r2SCAN gives Pt2 S4 Zr1 (I4₁/a) a D_calc of 7.97 g/cm3 and a cohesive energy of 5.13 eV atom⁻¹.
r2SCAN predicts that jadeite (NaAlSi2O6) (C2/c) has a D_calc of 3.34 g/cm3, an energy relative to the most stable decomposition products of -6 meV atom⁻¹ and a cohesive energy of 6.11 eV atom⁻¹. Experiment gives it a density of 3.3 g/cm³ (jadeite, 298 K).
r2SCAN+rVV10 gives Cl1 H5 O2 Si2 (P2₁) a D_calc of 1.61 g/cm3, an energy relative to the most stable decomposition products of 114 meV atom⁻¹ and a cohesive energy of 3.83 eV atom⁻¹.
r2SCAN+U+rVV10 gives As1 Br5 Ca2 Mn2 (P-3m1) a D_calc of 3.72 g/cm3 and an energy relative to the most stable decomposition products of 7 meV atom⁻¹.
r2SCAN0 gives Al1 F5 K2 (P4/mmm) a calculated E_g of 10.03 eV.
PBE predicts that Tm2NiSiO6 (P21/c) has a modulus of rigidity of 92 GPa and an E of 238 GPa.
r2SCAN predicts that Bi2 Mo1 O6 (Cmce) has a D_calc of 8.41 g/cm3, an energy relative to the most stable decomposition products of 59 meV atom⁻¹ and a cohesive energy of 4.71 eV atom⁻¹. Experiment gives Bi2 Mo1 O6 (koechlinite, Pca21) a density of 8.281 g/cm³ (X-ray density).
r2SCAN gives Cd4 K1 P3 (P4/mmm) a magnetic moment per atom of 0.00 Bohr magnetons per atom.
r2SCAN+rVV10 gives Ba2PtTe (Fm-3m) a D_calc of 7.63 g/cm3, an energy relative to the most stable decomposition products of 201 meV atom⁻¹ and a cohesive energy of 4.55 eV atom⁻¹.
r2SCAN+rVV10 predicts that Tl3BiTe3 (R3m) has an E_form of -0.26 eV atom⁻¹.
r2SCAN predicts that MgMn6In2Ga2Sn2 (P6/mmm) has an E_form of -0.11 eV atom⁻¹.
r2SCAN gives Au1 Ni4 Y1 (F-43m) a highest magnetic moment on any atom of 0.42 μ_B, a μ_0M_s of 0.19 T, an absolute DOS spin polarization at E_F of 72 % and a ferromagnetic stabilization energy relative to the lowest competing magnetic order of 9 meV per magnetic atom.
rev-vdW-DF2 gives TlPb2SbTe4 (R3m) a magnetic moment per atom of 0.00 Bohr magnetons per atom.
PBE0 predicts that cubic perovskite BaSiO₃ has a magnetic moment per atom of 0.00 Bohr magnetons per atom.
PBE predicts that LaRuSi3 (I4mm) has an E_form of -0.71 eV atom⁻¹.
PBE gives L10 CrPd (P4/mmm) a highest magnetic moment on any atom of 2.85 μ_B, a μ_0M_s of 0.00 T, an absolute DOS spin polarization at E_F of 0.0 % and a ferromagnetic stabilization energy relative to the lowest competing magnetic order of -407 meV per magnetic atom.